{"formula": "Cr2CoIr", "sg": "I4/mmm", "xc": "DFT-r2SCAN", "dip position in the reflection spectrum [nm]": 480, "reflectivity at the bottom of the spectral dip [%]": 57}
{"formula": "YZr2Rh3 intermetallic", "sg": "P4/mmm, no. 123", "xc": "DFT-r2SCAN", "dip position in the reflection spectrum [nm]": 480, "reflectivity at the bottom of the spectral dip [%]": 36}
{"formula": "Ca2Au4ZnSn3", "sg": "P-4m2", "xc": "DFT-r2SCAN", "dip position in the reflection spectrum [nm]": 670, "reflectivity at the bottom of the spectral dip [%]": 54}
{"formula": "magnesium nickel iridium silicide Mg2Ni3IrSi4", "sg": "P-4m2, no. 115", "xc": "DFT-r2SCAN", "dip position in the reflection spectrum [nm]": 630, "reflectivity at the bottom of the spectral dip [%]": 56}
{"formula": "Y3Mg3Pd2Au", "sg": "P-62m", "xc": "DFT-r2SCAN", "dip position in the reflection spectrum [nm]": 410, "reflectivity at the bottom of the spectral dip [%]": 46}
{"formula": "C16H4AgCl4N8", "sg": "I41/a, no. 88", "xc": "r2SCAN+rVV10", "dip position in the reflection spectrum [nm]": 440, "reflectivity at the bottom of the spectral dip [%]": 5}
{"formula": "Sr2MgAg3Al4 intermetallic", "sg": "P-4m2, no. 115", "xc": "DFT-r2SCAN", "dip position in the reflection spectrum [nm]": 460, "reflectivity at the bottom of the spectral dip [%]": 43}
{"formula": "cerium scandium antimonide CeScSb", "sg": "I4/mmm, no. 139", "xc": "r2SCAN+rVV10", "dip position in the reflection spectrum [nm]": 580, "reflectivity at the bottom of the spectral dip [%]": 31}
{"formula": "HfZnGe", "sg": "I4/mmm", "xc": "DFT-r2SCAN", "dip position in the reflection spectrum [nm]": 610, "reflectivity at the bottom of the spectral dip [%]": 42}
{"formula": "ScTi3Rh12 intermetallic", "sg": "P4/mmm, no. 123", "xc": "DFT-r2SCAN", "dip position in the reflection spectrum [nm]": 490, "reflectivity at the bottom of the spectral dip [%]": 62}
{"formula": "La2MgAl7 intermetallic", "sg": "P-4m2, no. 115", "xc": "DFT-r2SCAN", "dip position in the reflection spectrum [nm]": 560, "reflectivity at the bottom of the spectral dip [%]": 59}
{"formula": "MoSi2-type Au2Al", "sg": "I4/mmm", "xc": "DFT-r2SCAN", "dip position in the reflection spectrum [nm]": 520, "reflectivity at the bottom of the spectral dip [%]": 56}
{"formula": "BaYGa intermetallic", "sg": "P4/nmm, no. 129", "xc": "DFT-r2SCAN", "dip position in the reflection spectrum [nm]": 400, "reflectivity at the bottom of the spectral dip [%]": 43}
{"formula": "Y4Ni2In5 intermetallic", "sg": "P2/m, no. 10", "xc": "DFT-r2SCAN", "dip position in the reflection spectrum [nm]": 410, "reflectivity at the bottom of the spectral dip [%]": 47}
{"formula": "ZrTe3 (zirconium tritelluride)", "sg": "P21/m, no. 11", "xc": "r2SCAN+rVV10", "dip position in the reflection spectrum [nm]": 480, "reflectivity at the bottom of the spectral dip [%]": 34}
{"formula": "lanthanum palladium aluminum germanide La2PdAl4Ge2", "sg": "I4/mmm, no. 139", "xc": "DFT-r2SCAN", "dip position in the reflection spectrum [nm]": 570, "reflectivity at the bottom of the spectral dip [%]": 42}
{"formula": "barium gold selenide BaAuSe3", "sg": "P21/m, no. 11", "xc": "r2SCAN+rVV10", "dip position in the reflection spectrum [nm]": 420, "reflectivity at the bottom of the spectral dip [%]": 23}
{"formula": "rhodium antimonide Rh2Sb", "sg": "Fm-3m, no. 225", "xc": "DFT-r2SCAN", "dip position in the reflection spectrum [nm]": 460, "reflectivity at the bottom of the spectral dip [%]": 38}
{"formula": "barium gallium germanide Ba2Ga3Ge5", "sg": "P-4m2, no. 115", "xc": "DFT-r2SCAN", "dip position in the reflection spectrum [nm]": 660, "reflectivity at the bottom of the spectral dip [%]": 58}
{"formula": "Zr4AgZn intermetallic", "sg": "P4/mmm, no. 123", "xc": "DFT-r2SCAN", "dip position in the reflection spectrum [nm]": 570, "reflectivity at the bottom of the spectral dip [%]": 54}
{"formula": "BaAgO2", "sg": "Cmcm", "xc": "DFT-r2SCAN", "dip position in the reflection spectrum [nm]": 440, "reflectivity at the bottom of the spectral dip [%]": 15}
{"formula": "AcCd5 intermetallic", "sg": "P6/mmm, no. 191", "xc": "DFT-r2SCAN", "dip position in the reflection spectrum [nm]": 660, "reflectivity at the bottom of the spectral dip [%]": 63}
{"formula": "ScNiPtZn intermetallic", "sg": "I-4m2, no. 119", "xc": "DFT-r2SCAN", "dip position in the reflection spectrum [nm]": 450, "reflectivity at the bottom of the spectral dip [%]": 44}
{"formula": "Ti3C2N", "sg": "Immm, no. 71", "xc": "DFT-r2SCAN", "dip position in the reflection spectrum [nm]": 740, "reflectivity at the bottom of the spectral dip [%]": 33}
{"formula": "C15 LuFe2", "xc": "DFT-r2SCAN", "dip position in the reflection spectrum [nm]": 400, "reflectivity at the bottom of the spectral dip [%]": 46}
{"formula": "MgAgZn", "sg": "P-6m2", "xc": "DFT-r2SCAN", "dip position in the reflection spectrum [nm]": 610, "reflectivity at the bottom of the spectral dip [%]": 65}
{"formula": "ScAgIn intermetallic", "sg": "P-62m, no. 189", "xc": "DFT-r2SCAN", "dip position in the reflection spectrum [nm]": 480, "reflectivity at the bottom of the spectral dip [%]": 44}
{"formula": "ordered SrPt2Ga0.5Al1.5", "sg": "P-4m2, no. 115", "xc": "DFT-r2SCAN", "dip position in the reflection spectrum [nm]": 390, "reflectivity at the bottom of the spectral dip [%]": 39}
{"formula": "SrCuBi2 intermetallic", "sg": "I4/mmm, no. 139", "xc": "r2SCAN+rVV10", "dip position in the reflection spectrum [nm]": 520, "reflectivity at the bottom of the spectral dip [%]": 26}
{"formula": "Co2MnIn intermetallic", "sg": "P4/mmm, no. 123", "xc": "DFT-r2SCAN", "dip position in the reflection spectrum [nm]": 500, "reflectivity at the bottom of the spectral dip [%]": 45}
{"formula": "magnesium iridium germanide MgIrGe2", "sg": "Cmcm, no. 63", "xc": "DFT-r2SCAN", "dip position in the reflection spectrum [nm]": 560, "reflectivity at the bottom of the spectral dip [%]": 46}
{"formula": "Ti3Mn2Co", "sg": "P4/mmm", "xc": "DFT-r2SCAN", "dip position in the reflection spectrum [nm]": 560, "reflectivity at the bottom of the spectral dip [%]": 52}